Simulation summary

Sr2Rh4Sn3Bi (P-4m2) was studied in r²SCAN, where its field gradient Vzz (Sr) equals 1.51 ×10²¹ V/m², its field gradient's asymmetry (Sr) equals 0.78, its quadrupole coupling size (Sr) equals 11.2 MHz, its highest NQR line (Sr) equals 1.76 MHz, its field gradient Vzz (Bi) equals -35.7 ×10²¹ V/m² and its field gradient's asymmetry (Bi) equals 0.00.